First-principles data

r²SCAN+rVV10 predicts that polar orthorhombic (Pca21) ZrO2 with B on 12.5% of the cation sites and compensating vacancies on 3.12% of the O sites (stress-free, one quasi-random Zr28B4O62 cell) (remark: the polar phase is strongly distorted) has a density of 5.518 g/cm³ and an effective polar phonon frequency of 306 cm-1. RPBE//r²SCAN+rVV10 predicts that the etch step (*O)2SiF2 + H2O(g) → (*O)SiF2(OH) + *OH (H2O breaking the Si-O back bond; once the site has reacted with 1 HF) on amorphous SiO2 with 1.4 free OH per nm² (at the Si that starts bonded to F at 1.58, F at 1.58, O at 1.59 and O at 1.60 Å, whose 1.60 Å bond breaks, 1.45 nm² cell) (remark: not checked against measurements; one patch of a glass that a learned potential made; one site of one small amorphous model; the surface is metastable, as it has a lower form) has an adsorption energy before reaction (negative if bound) of 0.15 eV, a reaction energy (from the separated reactants to the product) of 0.27 eV and a reaction energy (from the separated reactants to the product, at the best site found) of -0.50 eV. r²SCAN+rVV10 gives wurtzite-type GaN with yttrium substituted on 8.33% of the cation sites (uniform switching path through layered-hexagonal, (0001) film, ε_biax = +1%, one quasirandom Ga44Y4N48 cell) a spontaneous polarization (half the charge switched along c) of 123.0 μC/cm², a mean travel of the anions relative to the cations of 1.216 Å and an effective charge of an anion over its travel of -3.01 e. r²SCAN ΔSCF predicts that an O atom (bonded to 1 Ti at 1.80 Å and 2 Al at 1.88 to 1.96 Å; 1.9 Å into the amorphous Al2O3 from the electrode's outer plane) in a stack of amorphous Al2O3 sandwiched between TiN(001) electrodes with 5.2 additional O atoms/nm² (remark: atoms' shifts narrowly missed their lab check; one small model of the interface; the stack has a lower, rebuilt form; the oxide's binding energies are probably too high) has a core-level O 1s binding energy (from the Fermi level, calibrated to one measured line) of 529.97 eV. r²SCAN on r²SCAN+rVV10 geometries predicts that a C atom (bonded to H, N and C, and to 2 W of the surface) of intact adsorbed pyridine on clean (110) surface of tungsten (areal coverage of 0.88 per square nanometer) has a Bader charge of C (ground state) of 0.08 e, a Bader charge of C (with the core hole, counting its charge) of -0.87 e and an adsorbate's gain of Bader electrons with the core hole (which overstates the charge transfer) of 0.80. RPBE//rev-vdW-DF2 gives an adsorbed (CH3)3CN layer on Si-terminated h-MoSi2(10-11) (slab area 1.78 × 10⁻¹⁴ cm² per cell) (remark: not checked against measurements) a mean formation energy per adsorbate (0.6 per nm², against CH4(g), NH3(g) and H2(g)) of 3.55 eV, a mean formation energy per adsorbate (1.1 per nm², against CH4(g), NH3(g) and H2(g)) of 3.57 eV, a mean formation energy per adsorbate (1.7 per nm², against CH4(g), NH3(g) and H2(g)) of 3.50 eV, a mean formation energy per adsorbate (2.2 per nm², against CH4(g), NH3(g) and H2(g)) of 3.53 eV, a mean formation energy per adsorbate (2.8 per nm², against CH4(g), NH3(g) and H2(g)) of 3.76 eV and a mean formation energy per adsorbate (3.4 per nm², against CH4(g), NH3(g) and H2(g)) of 4.09 eV. r2SCAN gives a Zn atom (neighbours O at 1.89, 2.07 and 2.10 Å; nearest metal Ga at 2.79 Å; 1.72 Å from the defect) at an O vacancy (charge +1; the missing O was bonded to 1 Ga and 2 Zn; nearest metals Zn at 1.7 Å, Ga at 1.7 Å, Zn at 2.3 Å, Zn at 2.6 Å and Ga at 3.3 Å) in a-In–Ga–Zn–O with cation ratio In:Ga:Zn = 1:3:6 (remark: a learned potential made the glass; this form is never the stable one in HSE06) a net s spin on the atom (in its PAW sphere) of 0.044 electrons, a net p spin on the atom (in its PAW sphere) of 0.043 electrons and a net d spin on the atom (in its PAW sphere) of 0.011 electrons. PBE0-D3(BJ)//ωB97X-D3(BJ) predicts that the reaction MnCl2(g) + e⁻ → MnCl⁺(g) + Cl(g) + 2e⁻ (remark: not checked against measurements) has a thermochemical threshold energy at 0 K of 12.34 eV.